amorphous In-Ga-Zn oxide (In:Ga:Zn = 2:3:1), O atom (bonded to 1 In, 1 Ga and 1 Zn; 3.05 Å from the defect) at interstitial H (charge -1; as a hydroxyl; nearest metals Ga at 2.6 Å, Ga at 2.6 Å, Ga at 2.8 Å, Ga at 3.4 Å and Zn at 3.4 Å)
functional: HSE06 on r2SCAN geometries
remark: such values missed their lab check; a learned potential made the glass; it may ionize in a larger cell; metals trap two of the electrons, and in HSE06 such forms are almost never as stable as charge +1
C_Q(¹⁷O): 5.13 MHz

a-InGaZnO<sub>4</sub> cooled at a rate of 3 × 10¹² K/s, O atom (bonded to 1 In and 3 Zn; 3.12 Å from the defect) at an O vacancy holding two H (charge 0; as two H on metals; the missing O was bonded to 2 In and 2 Zn; nearest metals In at 2.0 Å, Zn at 2.0 Å, Zn at 2.2 Å, In at 2.7 Å and Ga at 3.3 Å)
functional: HSE06 on r2SCAN geometries
remark: such values missed their lab check; a learned potential made the glass; the sign means little, as η is near 1
C_Q(¹⁷O): -2.68 MHz

amorphous In-Ga mixed oxide with a molar In-to-Ga ratio of 2:1, O atom (bonded to 3 In; 3.66 Å from the defect) at interstitial H (charge +1; as a hydroxyl; nearest metals In at 2.5 Å, In at 2.6 Å, In at 2.7 Å, In at 2.7 Å and Ga at 3.2 Å)
functional: LAK on r2SCAN geometries
remark: such values missed their lab check; a learned potential made the glass
C_Q(¹⁷O): 4.85 MHz

amorphous In-Zn oxide (In:Zn = 1:1), O atom (bonded to 2 In and 1 Zn; 1.80 Å from the defect) at an O vacancy with one H 4.2 Å away (charge +1; as H on metal; the missing O was bonded to 3 In and 1 Zn; the metals nearest to the vacant site are In at 2.0 Å, In at 2.3 Å, In at 2.5 Å, Zn at 2.6 Å and Zn at 2.6 Å)
functional: HSE06 on r2SCAN geometries
remark: such values missed their lab check; a learned potential made the glass
C_Q(¹⁷O): 4.39 MHz

amorphous In-Ga mixed oxide with a molar In-to-Ga ratio of 1:2, O atom (bonded to 2 In and 1 Ga at 1.77 to 2.11 Å), defect-free, melt-quenched sample 7
functional: r2SCAN with semicore states
remark: such values missed their lab check; a learned potential made the glass; the sign means little, as η is near 1
C_Q(¹⁷O): -4.23 MHz

amorphous 3:2:1 indium-gallium-zinc oxide, O atom (bonded to 3 In and 1 Zn; 3.15 Å from the defect) at an O vacancy (charge +2; the missing O was bonded to 2 In, 1 Ga and 1 Zn; nearest metals In at 2.3 Å, In at 2.3 Å, Ga at 2.3 Å, Zn at 2.4 Å and Ga at 3.6 Å)
functional: r2SCAN meta-GGA
remark: such values missed their lab check; a learned potential made the glass; includes a lasting rearrangement of the glass
C_Q(¹⁷O): -4.37 MHz
asymmetry parameter η of the electric field gradient tensor: 0.42

amorphous In-Ga mixed oxide with a molar In-to-Ga ratio of 3:1, O atom (bonded to 3 In and 1 Ga at 2.02 to 2.22 Å), defect-free, melt-quenched sample 7
functional: LAK on r2SCAN geometries
remark: such values missed their lab check; a learned potential made the glass
C_Q(¹⁷O): 3.08 MHz

amorphous In-Zn mixed oxide with a molar In-to-Zn ratio of 1:5, O atom (bonded to 3 Zn; to 4 Zn without the defect; 3.45 Å from the defect) at an O vacancy holding two H (charge +2; as one H on metal and a hydroxyl; the missing O was bonded to 4 Zn; nearest metals Zn at 1.7 Å, Zn at 2.0 Å, Zn at 2.2 Å, Zn at 2.6 Å and In at 3.1 Å)
functional: LAK on r2SCAN geometries
remark: such values missed their lab check; a learned potential made the glass; includes a lasting rearrangement of the glass
C_Q(¹⁷O): 3.03 MHz